{"compound": "substitutional nitrogen impurity (N_O) in amorphous InGaZnO4 prepared by melt quenching at 3 K/ps", "system": "O site, originally CN = 3 with r(O–In) = 2.06, 2.09, 2.10 Å", "method": "HISS", "remark": "a learned potential made the glass; not checked against measurements, and a related check on crystals missed; one site in one model", "energy of reaction of ½N2 with the oxygen vacancy of charge 0 to give a filled site of charge -1 (Fermi level at the bottom of the conduction band, negative if energetically favourable) [eV]": 0.32, "energy of reaction of ½N2 with the oxygen vacancy of charge +2 to give a filled site of charge -1 (Fermi level at the bottom of the conduction band, negative if energetically favourable) [eV]": -1.21}